{"compound": "HfIn2 (010)", "space_group": "Cmmm", "system": "film thickness 13.5 Å", "method": "DFT (r2SCAN)", "density of states N(E) averaged over approximately E_F ± 0.2 eV [states/eV per atom]": 0.359}
{"compound": "Fe2NiP", "space_group": "I-4", "system": "(100) surface, 8.9 Å film", "method": "DFT-PBEsol", "density of states N(E) averaged over approximately E_F ± 0.2 eV [states/eV per atom]": 0.887, "DOS spin polarization near E_F [%]": -34.69, "largest on-site spin moment [μ_B]": 2.671}
{"compound": "BaPd4Ge4", "space_group": "I4/m", "method": "SCAN+rVV10", "density of states N(E) averaged over approximately E_F ± 0.2 eV [states/eV per atom]": 0.287}
{"compound": "Ag2Sn", "space_group": "I4/mmm", "system": "(100) surface, 7.3 Å film", "method": "DFT-PBEsol", "density of states N(E) averaged over approximately E_F ± 0.2 eV [states/eV per atom]": 0.388}
{"compound": "LaAu2AgAl2 (11-20)", "space_group": "P-3m1", "system": "film thickness 11.0 Å", "method": "DFT-PBEsol", "density of states N(E) averaged over approximately E_F ± 0.2 eV [states/eV per atom]": 0.501}
{"compound": "Ti3Mo2Pt (110)", "space_group": "P4/mmm", "system": "film thickness 6.7 Å", "method": "BEEF-vdW", "density of states N(E) averaged over approximately E_F ± 0.2 eV [states/eV per atom]": 1.286}
{"compound": "RhNiP (10-10)", "space_group": "P-62m", "system": "film thickness 20.4 Å", "method": "optB88-vdW", "density of states N(E) averaged over approximately E_F ± 0.2 eV [states/eV per atom]": 0.559}
{"compound": "Mg3Ir2PdIn3 (10-10)", "space_group": "P-62m", "system": "film thickness 13.3 Å", "method": "DFT-PBEsol", "density of states N(E) averaged over approximately E_F ± 0.2 eV [states/eV per atom]": 0.422}
{"compound": "Ni4CuSe8", "space_group": "F-43m", "system": "(001) surface, 14.8 Å film", "method": "hybrid DFT (HSE06)", "density of states N(E) averaged over approximately E_F ± 0.2 eV [states/eV per atom]": 0.258}
{"compound": "TaRhNiZn (100)", "space_group": "I-4m2", "system": "film thickness 7.7 Å", "method": "WC", "density of states N(E) averaged over approximately E_F ± 0.2 eV [states/eV per atom]": 0.651}
{"compound": "FeCo4Ni7", "space_group": "P-1", "system": "(001) surface, 6.0 Å film", "method": "HSE03", "density of states N(E) averaged over approximately E_F ± 0.2 eV [states/eV per atom]": 0.313, "DOS spin polarization near E_F [%]": -13.33, "largest on-site spin moment [μ_B]": 3.326}
{"compound": "CuHfP2", "space_group": "P4/nmm", "method": "N12", "density of states N(E) averaged over approximately E_F ± 0.2 eV [states/eV per atom]": 0.309}
{"compound": "ZrTiAg", "system": "thin film exposing the (101) face, approx. thickness 10 Å, Au instead of the outermost Ag", "method": "BEEF-vdW", "density of states N(E) averaged over approximately E_F ± 0.2 eV [states/eV per atom]": 1.168, "DOS spin polarization near E_F [%]": 5.92, "largest on-site spin moment [μ_B]": 0.674}
{"compound": "HfZr2C3 (110)", "space_group": "I4/mmm", "system": "film thickness 9.3 Å", "method": "DFT (LDA)", "density of states N(E) averaged over approximately E_F ± 0.2 eV [states/eV per atom]": 0.176}
{"compound": "Co2Ni (001)", "space_group": "I41/amd", "system": "film thickness 10.3 Å", "method": "r²SCAN+rVV10", "density of states N(E) averaged over approximately E_F ± 0.2 eV [states/eV per atom]": 0.877, "largest on-site spin moment [μ_B]": 2.078}
{"compound": "VFeGa", "system": "(110) film, about 10 Å thick, with In for the outermost Ga", "method": "optB88-vdW", "density of states N(E) averaged over approximately E_F ± 0.2 eV [states/eV per atom]": 0.821, "DOS spin polarization near E_F [%]": -0.03, "largest on-site spin moment [μ_B]": 0.595}
{"compound": "Au6Ag2Zn3 (100)", "space_group": "C2/m", "system": "film thickness 13.9 Å", "method": "DFT-PBEsol", "density of states N(E) averaged over approximately E_F ± 0.2 eV [states/eV per atom]": 0.335}
{"compound": "CdSn3Te4 (110)", "space_group": "P4/mmm", "system": "film thickness 9.3 Å", "method": "DFT (r2SCAN)", "density of states N(E) averaged over approximately E_F ± 0.2 eV [states/eV per atom]": 0.043}
{"compound": "SrLaZn2Si2", "space_group": "P-3m1", "system": "(11-20) surface, 6.3 Å film", "method": "HISS", "density of states N(E) averaged over approximately E_F ± 0.2 eV [states/eV per atom]": 0.282}
{"compound": "LaPdP", "space_group": "P63/mmc", "method": "SG4", "density of states N(E) averaged over approximately E_F ± 0.2 eV [states/eV per atom]": 0.362}
{"compound": "Ni3AgSn2Bi", "space_group": "Cm", "system": "(010) surface, 8.3 Å film", "method": "DFT (LDA)", "density of states N(E) averaged over approximately E_F ± 0.2 eV [states/eV per atom]": 0.653}
{"compound": "CuGaGe", "space_group": "F-43m", "system": "(110) surface, 8.2 Å film", "method": "DFT (LDA)", "density of states N(E) averaged over approximately E_F ± 0.2 eV [states/eV per atom]": 0.298}
{"compound": "Sc2HfNiCu2Al3 (010)", "space_group": "Amm2", "system": "film thickness 17.9 Å", "method": "HISS", "density of states N(E) averaged over approximately E_F ± 0.2 eV [states/eV per atom]": 0.394}
{"compound": "TaAl (11-20)", "space_group": "P63/mmc", "system": "film thickness 8.7 Å", "method": "DFT-PBEsol", "remark": "doubtful", "density of states N(E) averaged over approximately E_F ± 0.2 eV [states/eV per atom]": 0.740}